Crystal; Case; Theory; Remark; O 1s binding energy shift without final-state effects, relative to the O average in the defect-free film [eV]; Change in the atom's initial-state O 1s binding energy on introducing the defect [eV]
amorphous InGaZnO₄ with a low mass density of 5.53 g cm⁻³; "O atom (bonded to 3 In and 1 Zn; 3.81 Å from the defect) at an O vacancy holding one H (charge -1; as H on metal; the missing O was bonded to 4 In; nearest metals In at 1.9 Å, In at 2.0 Å, In at 2.5 Å, In at 2.7 Å and Ga at 3.6 Å)"; DFT (r2SCAN); "not checked against measurements; a learned potential made the glass; metals trap two of the electrons, and in HSE06 such forms are almost never as stable as charge +1; includes a lasting rearrangement of the glass; without the cell's charged background, about 0.2 eV higher per unit of positive charge; with the core hole its sign may differ"; 0.72; 0.32